Computed values

According to LAK + Boltzmann transport with a constant mean free path, HfIr3 (Pm-3m, no. 221) (crystal structure from r2SCAN) (remark: not checked against measurements) has a Δρ_⊥/ρ_0 (orbital, averaged over three axes, Bλ = 100 T·nm) of 0.94 %, a Δρ_⊥/ρ_0 (orbital, averaged over three axes, Bλ = 1000 T·nm) of 29 %, an orbital magnetoresistance with field parallel to current (average of three axes, B times mean free path = 100 T nm) of 0.42 % and an orbital magnetoresistance with field parallel to current (average of three axes, B times mean free path = 1000 T nm) of 7.8 %.
According to PBEsol + Boltzmann transport with a constant mean free path, BaPt5 (P6/mmm) (r2SCAN structure) (remark: not checked against measurements) has a Δρ_⊥/ρ_0 (orbital, averaged over three axes, Bλ = 100 T·nm) of 3.2 %, a Δρ_⊥/ρ_0 (orbital, averaged over three axes, Bλ = 1000 T·nm) of 60 %, an orbital magnetoresistance with field parallel to current (average of three axes, B times mean free path = 100 T nm) of 1.3 % and an orbital magnetoresistance with field parallel to current (average of three axes, B times mean free path = 1000 T nm) of 14 %.
According to r²SCAN + Boltzmann transport with a constant mean free path, LuNi2Ge2 (I4/mmm) (r2SCAN structure) (remark: not checked against measurements) has a Δρ_⊥/ρ_0 (orbital, averaged over three axes, Bλ = 100 T·nm) of 0.96 %, a Δρ_⊥/ρ_0 (orbital, averaged over three axes, Bλ = 1000 T·nm) of 22 %, an orbital magnetoresistance with field parallel to current (average of three axes, B times mean free path = 100 T nm) of 0.48 % and an orbital magnetoresistance with field parallel to current (average of three axes, B times mean free path = 1000 T nm) of 11 %.
At the HSE06 + Boltzmann transport with a constant mean free path level, Y3Os (Pnma, no. 62) (relaxed using the r2SCAN functional, c the shortest axis and b the longest) (remark: not checked against measurements) shows a Δρ_⊥/ρ_0 (orbital, averaged over three axes, Bλ = 100 T·nm) of 4.0 %, a Δρ_⊥/ρ_0 (orbital, averaged over three axes, Bλ = 1000 T·nm) of 88 %, an orbital magnetoresistance with field parallel to current (average of three axes, B times mean free path = 100 T nm) of 2.6 % and an orbital magnetoresistance with field parallel to current (average of three axes, B times mean free path = 1000 T nm) of 45 %.
According to LAK + Boltzmann transport with a constant mean free path, MoP2 (Cmc21) (r2SCAN structure, axes a < c < b) (remark: not checked against measurements) has a Δρ_⊥/ρ_0 (orbital, averaged over three axes, Bλ = 100 T·nm) of 0.47 %, a Δρ_⊥/ρ_0 (orbital, averaged over three axes, Bλ = 1000 T·nm) of 27 %, an orbital magnetoresistance with field parallel to current (average of three axes, B times mean free path = 100 T nm) of 0.069 % and an orbital magnetoresistance with field parallel to current (average of three axes, B times mean free path = 1000 T nm) of 3.7 %.
At the LAK + Boltzmann transport with a constant mean free path level, CrB-type VB (relaxed using the r2SCAN functional, c the shortest axis and b the longest) (remark: not checked against measurements) shows a Δρ_⊥/ρ_0 (orbital, averaged over three axes, Bλ = 100 T·nm) of 1.4 %, a Δρ_⊥/ρ_0 (orbital, averaged over three axes, Bλ = 1000 T·nm) of 48 %, an orbital magnetoresistance with field parallel to current (average of three axes, B times mean free path = 100 T nm) of 0.99 % and an orbital magnetoresistance with field parallel to current (average of three axes, B times mean free path = 1000 T nm) of 30 %.
At the HSE06 + Boltzmann transport with a constant mean free path level, filled skutterudite LaFe4P12 (crystal structure from r2SCAN) (remark: not checked against measurements) shows a Δρ_⊥/ρ_0 (orbital, averaged over three axes, Bλ = 100 T·nm) of 0.53 %, a Δρ_⊥/ρ_0 (orbital, averaged over three axes, Bλ = 1000 T·nm) of 23 %, an orbital magnetoresistance with field parallel to current (average of three axes, B times mean free path = 100 T nm) of 0.44 % and an orbital magnetoresistance with field parallel to current (average of three axes, B times mean free path = 1000 T nm) of 19 %.
According to r²SCAN+SOC + Boltzmann transport with a constant mean free path, ZrTi2Ga4 (I4/mmm) (r2SCAN structure) (remark: not checked against measurements) has a Δρ_⊥/ρ_0 (orbital, averaged over three axes, Bλ = 100 T·nm) of 0.88 %, a Δρ_⊥/ρ_0 (orbital, averaged over three axes, Bλ = 1000 T·nm) of 33 %, an orbital magnetoresistance with field parallel to current (average of three axes, B times mean free path = 100 T nm) of 0.33 % and an orbital magnetoresistance with field parallel to current (average of three axes, B times mean free path = 1000 T nm) of 9.6 %.
At the r²SCAN+SOC + Boltzmann transport with a constant mean free path level, Y3Pd2Si3 (Cmcm, no. 63) (r²SCAN geometry, a < b < c setting) (remark: not checked against measurements) shows a Δρ_⊥/ρ_0 (orbital, averaged over three axes, Bλ = 100 T·nm) of 2.6 %, a Δρ_⊥/ρ_0 (orbital, averaged over three axes, Bλ = 1000 T·nm) of 88 %, an orbital magnetoresistance with field parallel to current (average of three axes, B times mean free path = 100 T nm) of 0.60 % and an orbital magnetoresistance with field parallel to current (average of three axes, B times mean free path = 1000 T nm) of 12 %.
According to LAK + Boltzmann transport with a constant mean free path, LiPt2 (Fd-3m, no. 227) (crystal structure from r2SCAN) (remark: not checked against measurements) has a Δρ_⊥/ρ_0 (orbital, averaged over three axes, Bλ = 100 T·nm) of 1.4 %, a Δρ_⊥/ρ_0 (orbital, averaged over three axes, Bλ = 1000 T·nm) of 37 %, an orbital magnetoresistance with field parallel to current (average of three axes, B times mean free path = 100 T nm) of 0.67 % and an orbital magnetoresistance with field parallel to current (average of three axes, B times mean free path = 1000 T nm) of 14 %.
At the LAK + Boltzmann transport with a constant mean free path level, La3Pt3Bi4 (I-43d, no. 220) (crystal structure from r2SCAN) (remark: not checked against measurements; without dispersion, so weakly bound layers or chains may lie too far apart) shows a Δρ_⊥/ρ_0 (orbital, averaged over three axes, Bλ = 100 T·nm) of 4.5 %, a Δρ_⊥/ρ_0 (orbital, averaged over three axes, Bλ = 1000 T·nm) of 95 %, an orbital magnetoresistance with field parallel to current (average of three axes, B times mean free path = 100 T nm) of 2.3 % and an orbital magnetoresistance with field parallel to current (average of three axes, B times mean free path = 1000 T nm) of 22 %.
According to HSE06 + Boltzmann transport with a constant mean free path, ZrPtAl (P-62m, no. 189) (crystal structure from r2SCAN) (remark: not checked against measurements) has a Δρ_⊥/ρ_0 (orbital, averaged over three axes, Bλ = 100 T·nm) of 1.1 %, a Δρ_⊥/ρ_0 (orbital, averaged over three axes, Bλ = 1000 T·nm) of 29 %, an orbital magnetoresistance with field parallel to current (average of three axes, B times mean free path = 100 T nm) of 0.46 % and an orbital magnetoresistance with field parallel to current (average of three axes, B times mean free path = 1000 T nm) of 12 %.